DFT results

Compound, System, Method, Remark, Result
"SiO2 (amorphous, low density)", "reaction Si-O + HCl → Si-Cl + H-O of one molecule with one Si-O bond, for the bond with the lowest-energy transition state found", r²SCAN+rVV10, "barely checked against measurements; the glass is a bond-switching model; probably about 0.2 eV too low, to judge by coupled cluster on molecules; the attacked bond doesn't fully break", ΔE‡ relative to the molecule's lowest minimum beside the bond 0.95 eV
"Ge(111), with one H on each top Ge atom", "etch step (*Ge)SiF3 + HCl(g) → *GeH + SiClF3(g) (HCl breaking the last Si-Ge back bond), 1.25 nm² cell", rev-vdW-DF2//r²SCAN+rVV10, r2SCAN+rVV10 missed its lab check on barriers, "reaction barrier measured from the adsorbed initial state 1.43 eV; transition-state energy relative to the separated reactants 1.25 eV; transition-state energy relative to the adsorbed products 1.87 eV; overall activation energy (maximum energy rise from any state to any later state, desorption included) 1.43 eV"